The Ge$_{\mathrm{Ga}}$–O$_{\mathrm{i}}$ complex in monoclinic gallium oxide (lowest formation energy configuration for each q) was studied in r2SCAN (remark: not checked against measurements), where its charge-state +1 relaxation volume, Fermi level pinned to the valence band edge equals 7.2 Å^3, its relaxation volume ΔV$_{rel}$ of the +1 charge state, Fermi energy at the conduction band edge equals 14.4 Å^3, its strain derivative of the defect formation energy, dE_f/dε, for biaxial tension in the (001) plane, q = +1, E$_F$ at the VBM equals -119 meV/% and its formation energy strain slope, uniaxial tension ∥ [100], q = +1, E$_F$ − E$_{VBM}$ = 0 equals 22 meV/%. Within HSE06, F$_{\mathrm{i}}$ in bixbyite indium oxide in Ia$\bar{3}$ (in the energetically most favorable arrangement on its migration route) (remark: not checked against measurements) is found to have a charge-state -1 relaxation volume, Fermi level pinned to the valence band edge of 6.8 Å^3 and a relaxation volume ΔV$_{rel}$ of the -1 charge state, Fermi energy at the conduction band edge of 0.9 Å^3. Within DD-r2SCAN, Al$_{\mathrm{C}}$ in cubic diamond (carbon) (lowest formation energy configuration for each q) is found to have a relaxation volume in charge state 0 of 10.1 Å^3, a slope of the defect formation energy versus biaxial strain in the (001) plane (tensile positive) for charge state 0 of -528 meV/%, a dE_f/dε for uniaxial stress ∥ [110] (ε > 0 in tension, q = 0, min. over orientations) of -291 meV/% and a strain derivative of the defect formation energy for uniaxial stress along [110] (tensile strain positive), charge state 0, maximum over defect orientations of -232 meV/%. Within r2SCAN, H migration by the interstitial mechanism in MoN in Pnma (at the highest saddle for diffusion in three dimensions, H next to 1 N) (remark: rough, from a coarse k-mesh) is found to have a V$_{rel}$ of 4.5 Å^3. Al$_{\mathrm{i}}$ in rhodium aluminide in Pm$\bar{3}$m (near-⟨1-10⟩ Al-Rh split interstitial on the Rh site) was studied in r2SCAN, where its Ω$_{rel}$ (supercell size: 108 sites) equals 27.0 Å^3 and its Bader charge on the interstitial Al atom equals 1.59 e. Rh$_{\mathrm{i}}$ in silicon (lowest formation energy configuration for each q) was studied in HSE06, where its charge-state +1 relaxation volume, Fermi level pinned to the valence band edge equals 5.0 Å^3, its relaxation volume ΔV$_{rel}$ of the +1 charge state, Fermi energy at the conduction band edge equals 2.2 Å^3, its strain derivative of the defect formation energy, dE_f/dε, for biaxial tension in the (001) plane, q = +1, E$_F$ at the VBM equals -39 meV/% and its formation energy strain slope, uniaxial tension ∥ [110], q = +1, E$_F$ − E$_{VBM}$ = 0 equals -18 meV/%. B on Al's site next to a vacancy of Al in wurtzite AlN in P63mc (in its lowest form at each charge) was studied in r2SCAN (remark: not checked against measurements), where its charge-state -2 relaxation volume, Fermi level pinned to the valence band edge equals -4.9 Å^3, its relaxation volume ΔV$_{rel}$ of the -2 charge state, Fermi energy at the conduction band edge equals -18.4 Å^3, its strain derivative of the defect formation energy, dE_f/dε, for biaxial tension in the (001) plane, q = -2, E$_F$ at the VBM equals -151 meV/%, its strain derivative of the defect formation energy for uniaxial stress along [100] (tensile strain positive), charge state -2, E$_F$ at the VBM, minimum over defect orientations equals -83 meV/% and its max. dE_f/dε over orientations (uniaxial stress ∥ [100], tensile ε > 0, q = -2, E$_F$ = E$_{VBM}$) equals -32 meV/%. Within DD-r2SCAN, Ga$_{\mathrm{Si}}$ in alpha-quartz silica in P3$_2$21 (lowest formation energy configuration for each q) (remark: not checked against measurements) is found to have a charge-state -1 relaxation volume, Fermi level pinned to the valence band edge of 9.8 Å^3, a relaxation volume ΔV$_{rel}$ of the -1 charge state, Fermi energy at the conduction band edge of -10.8 Å^3, a strain derivative of the defect formation energy, dE_f/dε, for biaxial tension in the (001) plane, q = -1, E$_F$ at the VBM of -47 meV/%, a strain derivative of the defect formation energy for uniaxial stress along [100] (tensile strain positive), charge state -1, E$_F$ at the VBM, minimum over defect orientations of -30 meV/% and a max. dE_f/dε over orientations (uniaxial stress ∥ [100], tensile ε > 0, q = -1, E$_F$ = E$_{VBM}$) of -1 meV/%.